Compound & Case & Theory & Result \\
\hline
α-quartz SiO₂ & S-for-O substitution complexed with a P-for-Si substitution, q = +1 & r2SCAN & mean QTAIM charge q(O) of 2 atoms 2.1 Å from the centre of the defect -1.57 e; QTAIM charge of a single O atom 2.2 Å away from the defect centre -1.57 e; QTAIM charge of a single Si atom 2.7 Å away from the defect centre 3.13 e; QTAIM charge of a single Si atom 3.1 Å away from the defect centre 3.23 e; QTAIM charge of a single O atom 3.1 Å away from the defect centre -1.61 e; QTAIM charge of a single O atom 3.3 Å away from the defect centre -1.61 e \\
monoclinic HfO₂ & Li-for-Hf substitution, charge -3, atom: O with 2 Hf at 1.96 to 2.03 Å and 1 Li at 2.01 Å, 2.0 Å from the defect & r2SCAN & ground-state q_Bader(O) -1.27 e; shift in the QTAIM atomic charge of O from its value in the defect-free crystal 0.02 e \\